When the reaction Ni(acac)2* → Ni(CH3C(O)CC(CH3)O)(acac)* + H* on Al/Ni-terminated NiAl(110) precovered with 3.0 C2H5 per nm² (1.64 nm² cell, acac: acetylacetonate) is calculated with optB88-vdW//rev-vdW-DF2 (remark: the same calculation in rev-vdW-DF2 missed its lab check on clean surfaces' barriers; any barrier to entering the layer is left out), the transition-state energy relative to the gas-phase reactant is -0.24 eV.

When the reaction Ni(tmeda)Cl2* → Ni(CH3N(CH2)CH2CH2N(CH3)CH3)Cl2* + H* on Ni/Si-terminated NiSi(111) precovered with 2.6 H per nm² (1.54 nm² cell, tmeda: tetramethylethylenediamine) is calculated with harmonic transition-state theory on RPBE//rev-vdW-DF2 (remark: only an estimate, as no saddle converged; may be too fast, as any rise to the separated fragments isn't counted; may be bound too weakly, as this method favours another spin), the log₁₀ of the reaction probability per gas-surface collision at 300 °C, without blocking by the layer is -23.7.

When the etch step *AlF + *O + HF(g) → *AlF-F + *O-H (HF splitting its H-F bond) on fluorinated α-Al₂O₃(0001) with 5.1 terminal and 5.1 bridging F per nm² (at a site with one Al that starts bonded to O at 1.78, O at 1.80, O at 1.88, O at 1.92, O at 1.97 and F at 1.89 Å, 1.37 nm² cell) is calculated with RPBE//r2SCAN+rVV10 (remark: not checked against measurements), the adsorption energy of the pre-reaction complex (negative if exothermic) is -0.25 eV.

We ran HISS on an N dangling bond (backed by two Si and one Ga) with added H near the interface of Si3N4 on the polar faces of Al0.25Ga0.75N (1.4 Å into the amorphous Si3N4 from interface 1, the metal face, (0001), of Al0.25Ga0.75N against Si3N4) (remark: one site in one model; shallow levels aren't counted; a lower structure may be missing; the defect moves or rebonds away from this site; the carrier is trapped on other atoms nearby) and found that its most stable defect charge state with the Fermi energy at the valence-band maximum of Al₀.₂₅Ga₀.₇₅N is 2 e and its thermodynamically stable charge state at E_F = E_CBM in Al₀.₂₅Ga₀.₇₅N is 0.00 e.

We ran LC-ωPBE-D3(BJ)/SMD//B3LYP-D4 on breaking of the Al–N bond in the AlN model compound Al(OH)₂(H₂O)-NHAl(OH)₂(H₂O) by ethanoic acid under aqueous conditions (3 additional explicit water molecules, 1 M etchant, pathway in which the metal first binds the incoming group) (remark: this method missed its lab check; rough, as its top isn't a saddle; the metal has fewer neighbors than in many solids, so may react far more easily than its film; the metal may hold too few waters; ωB97M-V's barriers on metals are below measured ones; forms with a further bridge, which can be much lower, were left out) and found that its log10(k_Eyring/s⁻¹) per bond at 25 °C with 1 mol/L etchant is 3.4.

We ran r²SCAN on a recoiling Al atom in AlSb (F4̄3m, #216) (individual trajectory, 144-atom cell, T = 0 K, struck atom bound to 4 Sb atoms and given 13.1 eV of kinetic energy, directed about 3° from [111] and 3° from the direction of a bonding partner, Sb atom 2.7 Å forward along the recoil axis at a lateral offset of 0.1 Å) (remark: not checked against measurements) and found that its stored energy of the relaxed damage is 4.65 eV.

We ran r²SCAN on O₂ as a molecular interstitial in an amorphous oxide with cation composition In:Ga = 1:5 (adjacent to a void, where the 0 charge state is a spin-triplet O₂ molecule with one O coordinated to In at 2.55 Å and the other to no cation) (remark: a learned potential made the glass; not checked against measurements, and a related check on crystals missed; one site in one model; includes a lasting rearrangement of the glass) and found that its U_eff is 0.50 eV.

When an O atom (bonded to 1 Ga and 2 Zn; 3.99 Å from the defect) at interstitial H (charge +1; as a hydroxyl; nearest metals Ga at 2.4 Å, Ga at 2.5 Å, Ga at 2.5 Å, Zn at 3.0 Å and Ga at 3.1 Å) in amorphous Ga-Zn oxide (Ga:Zn = 5:1) is calculated with r²SCAN (remark: not checked against measurements; a learned potential made the glass; without the cell's charged background, about 0.2 eV higher per unit of positive charge; with the core hole its sign may differ), the initial-state ΔBE(O 1s) vs. the O mean in the defect-free film is -0.25 eV and the initial-state chemical shift of the O 1s XPS binding energy from the same atom's defect-free value is 0.03 eV.

We ran ωB97M-V with measured sublimation enthalpies and rev-vdW-DF2's formation energy of the solid on the reaction CoCp2(g) + 2 SiH4(g) → CoSi2(s) + 5 C2H2(g) + 4 H2(g) (remark: this method missed its lab check) and found that its ΔH(298 K) of reaction is 7.02 eV.

When Sbᵢ migration in rhombohedral AlLaO₃ (path: the lowest for long-range travel, charge +3) is calculated with HSE06 (remark: an unconfirmed saddle; not checked against measurements), the activation energy for migration is 1.90 eV.

We ran LDA on r2SCAN+rVV10 geometries on a short-circuited TiN(111)/AlN(0001)/TiN(111) capacitor with a wurtzite film and Ti-terminated electrodes (8 cation planes thick, rock-salt TiN strained to fit the film, abrupt single-domain model, with 1/3 N added for each outermost cation at its top interface, polarized away from the top interface) (remark: not checked against measurements) and found that its electric field in the film perpendicular to the interfaces (positive in the polarisation direction) is -2.7 MV/cm.

When the reaction Ni(iPr-amd)* → Ni* + iPr-amd* on Al-terminated Ni2Al3(10-11) (iPr-amd: N,N'-diisopropylacetamidinate) is calculated with rev-vdW-DF2 (remark: this method puts whole depositions too far uphill), the ΔE of reaction with adsorbates at infinite separation is -0.15 eV.

We ran r²SCAN on an In atom (bonded to 5 O and 1 H; to 5 O without the defect; 1.94 Å from the defect) at an O vacancy holding one H (charge +1; as H on metal; the missing O was bonded to 2 In and 2 Zn; nearest metals Zn at 1.9 Å, In at 2.0 Å, Zn at 2.3 Å, In at 2.4 Å and Zn at 3.3 Å) in amorphous In-Zn-O with In:Zn = 1:2 (remark: not checked against measurements; a learned potential made the glass; without the cell's charged background, about 0.2 eV higher per unit of positive charge; with the core hole its sign may differ) and found that its initial-state ΔBE(In 1s) vs. the In mean in the defect-free film is 0.21 eV and its initial-state chemical shift of the In 1s XPS binding energy from the same atom's defect-free value is 0.28 eV.

We ran r2SCAN+rVV10 on the reaction Si-O + NH3 → Si-NH2 + H-O of one molecule with one Si-O bond in vitreous La₂Si₂O₇ (encounter complex at a typical 1.71 Å bond, attacked Si 4-fold coordinated by O, leaving O bound to 2 Si and 1 La at 88° and 127° to the bond) (remark: a learned potential made the glass; other bonds change too) and found that its Si–O distance (attacked atom to leaving atom) is 1.70 angstrom, its internuclear distance r between the attacked silicon and the nitrogen of the attacking molecule is 3.43 angstrom, its N(molecule)–H(transferred) distance is 1.02 angstrom and its O···H distance (leaving atom to transferred atom) is 2.28 angstrom.

When an O atom (neighbours Ga at 1.82 Å (which has 4 O), Ga at 1.89 Å (5 O), Ga at 2.00 Å (5 O)) in amorphous Ga-Zn-O with Ga:Zn = 2:1 (melt-quench model no. 4, without defects, 1 eV smearing, energy calibration from the experimental ZnO peak position) is calculated with r2SCAN with half a core hole (remark: not checked against measurements; a learned potential made the glass), the O K-edge XANES peak height (absolute cross section, peak 1 of 3) is 1.28 Mb, the X-ray absorption cross-section σ at the 2nd of 3 O K-edge peaks is 0.90 Mb and the O K-edge XANES peak cross-section (peak 3 of 3) is 0.49 Mb.

When the reaction Si2Cl6* → SiCl2SiCl3* + Cl* on Si-terminated IrSi(011) (axes b < a < c) precovered with 7.6 Si per nm² (1.57 nm² cell) is calculated with optB88-vdW//rev-vdW-DF2 (remark: the same calculation in rev-vdW-DF2 missed its lab check on clean surfaces' barriers; it binds differently on the clean surface), the transition-state destabilisation relative to the clean surface, both energies referenced to the gas (positive = less stable) is -0.50 eV.